Computed values

According to HSE03, rhombohedral NaHSe (sodium hydrogen selenide) (R3m, #160) has a calculated band gap of 3.29 eV.
According to r2SCAN, CoNiB2 (Amm2) has a lattice constant a of 2.970 Å, a lattice constant b of 2.897 Å, a lattice constant c of 7.206 Å, a density of 7.457 g/cm³ and a mean distance to the nearest neighbour of 1.929 Å.
According to PBEsol, tetragonal AgGeSeF (P4/nmm, #129) has a volume of 17.0 Å³/atom.
According to PBEsol+U, GdCo2Si2 (P4/mmm) (on the lattice of GdIr2Si2) has a net moment of 0.12 μB/atom.